| formula | space group | functional | result |
|---|---|---|---|
| NaTi2N3 | Cmcm | DFT (r2SCAN) | magnitude of the Ti quadrupole coupling constant 15.7 MHz; position of the highest-frequency peak in the titanium NQR spectrum 3.32 MHz |
| Tm4PbPo4 | C2/m | r2SCAN+rVV10 | DOS(E$_{F}$) (with SOC) 0.13 per eV per atom |
| trigonal LiSnSbCl$_{6}$ | #149 | r2SCAN+rVV10 | ab-plane effective electron mass 1.2 m_0; electron mass parallel to the c-axis 0.43 m_0 |
| orthorhombic Fr$_{2}$LiTaS$_{4}$ | #70 | r2SCAN+rVV10 | electric field gradient V$_{zz}$ at Fr 16.2 ×10²¹ V/m²; η of the EFG at Fr 0.85; electric field gradient V$_{zz}$ at Li -0.04 ×10²¹ V/m²; η of the EFG at Li 0.52; magnitude of the Li quadrupole coupling constant 0.039 MHz; position of the highest-frequency peak in the lithium NQR spectrum 0.020 MHz |
| KPbAsCl6 | P312 | r2SCAN+rVV10 shifted to the HSE06 gap | photon energy at which the direct absorption coefficient reaches 1 μm⁻¹ 4.03 eV; calculated absorption edge offset above E$_{g}$ 0.14 eV; photon energy at which the direct absorption coefficient reaches 10 μm⁻¹ 4.27 eV; α at 589 nm (direct transitions only) 0.00 per μm; photovoltaic efficiency limit of a 0.5 μm film from direct optical transitions 0.0 % |
| monoclinic C$_{4}$H$_{9}$N | #14 | r2SCAN+rVV10 | effective mass of electrons at an angle of 8° to the normal of the ab plane 0.96 m_0; electron effective mass m$_{e}$* at 8° from a 1.1 m_0; electron effective mass m$_{e}$* along the b direction 2.0 m_0 |
| monoclinic Rb$_{4}$IrO$_{4}$ | #12 | DFT (r2SCAN) | average Bader charge of Rb 0.82 e; average Bader charge of Ir 1.34 e; average Bader charge of O -1.16 e |
| tetragonal Y$_{2}$Bi | #139 | r2SCAN+rVV10 | Drude plasma frequency 2.84 eV; Fermi velocity v$_{F}$ (rms) 3.38 ×10⁵ m/s; ρ$_{0λ}$ product 22.5 ×10⁻¹⁶ Ω m²; minimum plasma frequency 2.11 eV; maximum plasma frequency 3.14 eV; electrical resistivity times electron mean free path (ρ·λ) for transport along the best axis 19.2 ×10⁻¹⁶ Ω m² |
| CdGaAlS4 | I-4 | r2SCAN + spin-orbit coupling | SO split-off energy 0.074 eV; valence-band spin splitting 0.00 meV; spin-splitting parameter α of the valence band 0.11 eV Å; spin-splitting energy ΔE (CB) 0.00 meV |
| RhPtZnAl | P4mm | DFT (r2SCAN) | electric field gradient V$_{zz}$ at Rh 0.53 ×10²¹ V/m²; η of the EFG at Rh 0.00; electric field gradient V$_{zz}$ at Zn 0.46 ×10²¹ V/m²; η of the EFG at Zn 0.00; magnitude of the Zn quadrupole coupling constant 1.36 MHz; position of the highest-frequency peak in the zinc NQR spectrum 0.407 MHz |
| monoclinic La$_{4}$IrAu$_{2}$ | #12 | DFT (r2SCAN) | single-crystal elastic constant C44 13.8 GPa; single-crystal elastic constant C55 10.5 GPa; single-crystal elastic constant C66 24.8 GPa; single-crystal elastic constant C15 6.3 GPa; single-crystal elastic constant C25 1.4 GPa; single-crystal elastic constant C35 3.8 GPa |
| La5Ni2Si | I4/mcm | DFT (r2SCAN) | electric field gradient V$_{zz}$ at Ni -4.89 ×10²¹ V/m²; η of the EFG at Ni 0.03; magnitude of the Ni quadrupole coupling constant 19.1 MHz; position of the highest-frequency peak in the nickel NQR spectrum 9.58 MHz; electric field gradient V$_{zz}$ at Si -1.24 ×10²¹ V/m²; η of the EFG at Si 0.00 |
| tetragonal V$_{5}$W$_{4}$Rh | #123 | DFT (r2SCAN) | worst-axis ρ$_{0λ}$ 16.5 ×10⁻¹⁶ Ω m² |
| Ag2Mn2TaS6 | C2/m | DFT (r2SCAN) | E$_{F}$-referenced center of mass of the occupied S 3p partial DOS -3.56 eV |
| triclinic C$_{12}$H$_{14}$Cl$_{4}$N$_{4}$O$_{2}$Pt | #2 | r2SCAN+rVV10 | single-crystal elastic constant C44 6.1 GPa; single-crystal elastic constant C55 14.4 GPa; single-crystal elastic constant C66 11.9 GPa; single-crystal elastic constant C14 -6.4 GPa; single-crystal elastic constant C15 -18.2 GPa; single-crystal elastic constant C16 20.0 GPa |
| rhombohedral TlGdS$_{2}$ | #166 | r2SCAN+rVV10 | d(log moment)/d(log volume) 0.00; hydrostatic bulk modulus 51.2 GPa |
| triclinic C$_{4}$H$_{6}$Cl$_{4}$N$_{2}$Te | #2 | r2SCAN+rVV10 | 5s-projected electron count per Te site in the occupied bands 1.9; Te 5s-band center vs. VBM (occupied states) -10.21 eV; 5p-projected electron count per Te site in the occupied bands 2.1; Te 5p-band center vs. VBM (occupied states) -4.45 eV; 3p-projected electron count per Cl site in the occupied bands 5.4; Cl 3p-band center vs. VBM (occupied states) -1.51 eV |
| rhombohedral ZnNiFe$_{4}$O$_{8}$ | #160 | r2SCAN+U | single-crystal elastic constant C11 310 GPa; single-crystal elastic constant C12 141 GPa; single-crystal elastic constant C13 130 GPa; single-crystal elastic constant C33 295 GPa; single-crystal elastic constant C44 63.5 GPa; single-crystal elastic constant C14 15.1 GPa |
| tetragonal CsNaO | #129 | r2SCAN+rVV10 shifted to the HSE06 gap | ordinary-ray index of refraction at a wavelength of 589 nm 1.95; refractive index n$_{c}$ at 589 nm 1.97 |
| FeRh6Cu | P4/mmm | DFT (r2SCAN) | average Bader charge of Fe 0.80 e; average Bader charge of Rh -0.18 e; average Bader charge of Cu 0.26 e |
| hexagonal La$_{3}$CrWO$_{6}$S$_{3}$ | #176 | DFT (r2SCAN) | m$_{e}$* (DOS) 16 m_0; electron effective density of states (Nc) at 300 K 1.7e+21 cm^-3; energy separation to the next conduction band of the same spin 0.00 eV; effective hole mass 2.0 m_0; hole density-of-states effective mass 2.2 m_0; effective density of states at the valence band edge at 300 K 8.2e+19 cm^-3 |
| monoclinic Y$_{2}$Au$_{6}$In | #12 | DFT (r2SCAN) | ħω_p (intraband, unscreened) 4.23 eV; smallest eigenvalue of the unscreened plasma frequency tensor 3.34 eV; first (lowest) plasmon energy 11.23 eV; localized surface plasmon resonance quality factor −ε$_{1}$/ε$_{2}$ at 633 nm 0.42; solar absorptivity of the opaque material 37 %; light transmittance τ$_{v}$ of a 10 nm layer 29 % |
| Sc4AgAu5 | P4/mmm | DFT (r2SCAN) | d$_{NN}$(Sc–Au) 2.85 Å; d$_{NN}$(Ag–Au) 2.88 Å |
| Eu2Co12P7 | P-6 | DFT (r2SCAN) | compression modulus 183 GPa |
| triclinic NiMn$_{2}$SnO$_{6}$ | #1 | r2SCAN+U | 5p-projected electron count per Sn site in the occupied bands 0.9; Sn 5p-band center vs. VBM (occupied states) -5.45 eV; 2p-projected electron count per O site in the occupied bands 5.1; O 2p-band center vs. VBM (occupied states) -4.02 eV |
| triclinic V$_{2}$Ni$_{13}$ | #2 | DFT (r2SCAN) | atomic volume 10.7 Å³/atom |
| orthorhombic Ca$_{3}$Ir$_{2}$As$_{3}$ | #63 | DFT (r2SCAN) | 5d-projected electron count per Ir site in the occupied bands 8.3; E$_{F}$-referenced center of mass of the occupied Ir 5d partial DOS -2.78 eV; 4s-projected electron count per As site in the occupied bands 1.7; E$_{F}$-referenced center of mass of the occupied As 4s partial DOS -11.61 eV; 4p-projected electron count per As site in the occupied bands 4.0; E$_{F}$-referenced center of mass of the occupied As 4p partial DOS -3.72 eV |
| triclinic Co$_{5}$(P$_{2}$O$_{7}$)$_{4}$ | #2 | r2SCAN+U | distance to the convex hull 128 meV/atom; ρ$_{calc}$ 3.02 g/cm^3 |
| orthorhombic K$_{2}$HgSn | #63 | DFT (r2SCAN) | enthalpy of formation -0.33 eV atom⁻¹ |
| Ca2Zn(PO4)2·2H2O | P-1 | DFT (r2SCAN) | hole band mass in a direction inclined at 17° to [100] 1.6 m_0; hole effective mass m$_{h}$* at 9° from [010] 2.8 m_0; hole effective mass m$_{h}$* at 13° from the (001) normal 5.5 m_0 |
| trigonal TiPt$_{3}$Zn$_{2}$ | #164 | DFT (r2SCAN) | Drude plasma frequency 4.01 eV; Fermi velocity v$_{F}$ (rms) 4.11 ×10⁵ m/s; ρ$_{0λ}$ product 13.5 ×10⁻¹⁶ Ω m²; minimum plasma frequency 3.66 eV; maximum plasma frequency 4.17 eV; electrical resistivity times electron mean free path (ρ·λ) for transport along the best axis 12.5 ×10⁻¹⁶ Ω m² |
| monoclinic Ca$_{3}$NiC$_{4}$ | #12 | DFT (r2SCAN) | ε′(633 nm) 2.4; imaginary part of the dielectric function at 633 nm 4.5 |